Simulation summary

[PBEsol] perovskite-type SrTiO3/SrHfO3 superlattice with (001) interfaces, 2 and 2 cation planes in turn, stress-free (remark: not checked against measurements): energy relative to 0.5 perovskite SrTiO3 + 0.5 perovskite SrHfO3 = 49.9 meV per formula unit